{"compound": "Fe2NiPd", "space_group": "Cmmm", "method": "PET-OMat-S (machine-learned potential)", "remark": "without LO-TO splitting", "highest zone-center phonon [cm-1]": 280}
{"compound": "Rb2K3AgO2Te", "space_group": "Pmm2", "method": "DD-r2SCANH", "calculated band gap [eV]": 3.7}
{"compound": "Hg8S6TeSe", "space_group": "Pm", "method": "Stillinger-Weber (force field)", "bulk modulus [GPa]": 62}
{"compound": "GaAl₃N₂As₂", "space_group": "Amm2", "method": "HSE06", "calculated band gap [eV]": 0.0}
{"compound": "AlCo₂Fe₂", "space_group": "R3̄m", "method": "HSE06", "calculated band gap [eV]": 0.0}
{"compound": "Pb₃Ge₂SeTe₄", "space_group": "R3m", "method": "r2SCAN0", "calculated smallest direct gap [eV]": 1.486}
{"compound": "AgLaZnIn2", "space_group": "I-4m2", "method": "HISS+SOC", "calculated band gap [eV]": 0.0}
{"compound": "TaSnS₃Se", "space_group": "P3m1", "method": "r2SCAN+rVV10", "density [g/cm³]": 5.958, "mean distance to the nearest neighbour [Å]": 2.543, "lattice constant a [Å]": 3.562, "lattice constant c [Å]": 12.04, "mean distance from the Sn site to its 6 nearest neighbours [Å]": 2.595}
{"compound": "Sn₂Li₂AgCsS₄", "space_group": "Cm", "method": "MACE-MPA-0 (machine-learned potential)", "formation energy [eV/atom]": -0.7}
{"compound": "PtZrHfTe₄S₂", "space_group": "Cm", "method": "r2SCAN+rVV10", "density of states within about 0.4 eV of the Fermi level [states/eV per atom]": 0.322}
{"compound": "BiSbSTeSe", "space_group": "Cm", "method": "r2SCANh", "remark": "doubtful: it includes the strain energy of another functional's geometry", "energy of mixing from BiSbSTe2 and BiSbSSe2 in the C2/m structure [meV/atom]": 9.320}
{"compound": "Ga₃In₃As₂Sb₄", "space_group": "Pmm2", "method": "PET-OMAD-S (machine-learned potential)", "remark": "without LO-TO splitting", "highest zone-center phonon [cm-1]": 223}
{"compound": "AuAgN₄Te₂", "space_group": "P1̄", "system": "ε_[010] = +1.5%, uniaxial", "method": "optB88-vdW", "uniaxial stress, positive in tension [GPa]": 0.139}
{"compound": "Sr2ZnO2I2", "space_group": "C2/m", "method": "r²SCAN", "remark": "without LO-TO splitting", "highest zone-center phonon [cm-1]": 659}
{"compound": "OsCsF₆", "space_group": "R3̄", "system": "ε = +3% along [11̄00], all other strain components zero", "method": "r²SCAN", "magnetic moment [μB/atom]": 0.4}
{"compound": "LaIrAl6", "space_group": "P4/mmm", "method": "PBEsol", "volume [Å³/atom]": 19}